crystal  space group  system  method  mean atomic volume [Å^3/atom]
ordered PtGe$_{0.5}$Si$_{0.5}$  No. 26  +2% (001) biaxial strain  SevenNet-0 (machine-learned potential)  16.5